Simulation summary

Task: estimate the vdW-DF3-opt1 result for LiAg2NbSeS3 (space group No. 8).
Answer: energy of mixing from LiAg2NbSe4 and LiAg2NbS4 in the P-42m structure -2.333 meV/atom